First-principles data

Formula & Symmetry & Case & Functional & Largest persistent d-electron local moment in the paramagnet [μ_B] & Largest instantaneous d-shell magnetic moment [μ_B] \\
\hline
Fe2Co3Ge & P-3m1 & -3% uniaxial strain along [0001] & PBEsol+DMFT & 2.547 & 2.756 \\